reaction Co(EtCp)2* → Co(cyclo[C(CHCH3)CHCHCHCH])(EtCp)* + H* on Si-terminated CoSi2(111) precovered with 2.0 (EtCp) per nm², lateral cell area: 1.49 nm² by rev-vdW-DF2 (remark: the layer rearranges into a higher form than its reference, and a lower one may exist; the search may have missed a lower arrangement of the layer) => stretched C-H bond length in the TS geometry (bond breaking) 1.68 Å, TS imaginary mode frequency with a frozen slab (absolute value) 897 cm-1, net adsorbate charge at the transition state from Bader analysis 0.06 e, zero-point energy correction to the forward activation energy -0.19 eV
reaction Ru(cymene)(tmm)* → Ru(CH2C(CH)CH2)(cymene)* + H* on Ru(0001) precovered with 5.0 O per nm², 1.59 nm² cell, cymene: p-cymene, tmm: trimethylenemethane by rev-vdW-DF2 (remark: the barrier may be too low, as DFT didn't follow the whole path) => stretched C-H bond length in the TS geometry (bond breaking) 1.59 Å, TS imaginary mode frequency with a frozen slab (absolute value) 594 cm-1, net adsorbate charge at the transition state from Bader analysis 0.10 e, zero-point energy correction to the forward activation energy -0.20 eV
CH2CF2(ads) → CHCF2(ads) + H(ads) on the Rh(100) surface by rev-vdW-DF2 => stretched C-H bond length in the TS geometry (bond breaking) 1.62 Å, TS imaginary mode frequency with a frozen slab (absolute value) 794 cm-1, net adsorbate charge at the transition state from Bader analysis -0.42 e, zero-point energy correction to the forward activation energy -0.15 eV
the reaction Ir(CH2CHCHCH2)(Cp)* → Ir(cyclo[CCHCHCHCH])(CH2CHCHCH2)* + H* on Ir(211) by rev-vdW-DF2 => stretched C-H bond length in the TS geometry (bond breaking) 1.53 Å, TS imaginary mode frequency with a frozen slab (absolute value) 870 cm-1, net adsorbate charge at the transition state from Bader analysis -0.25 e, zero-point energy correction to the forward activation energy -0.15 eV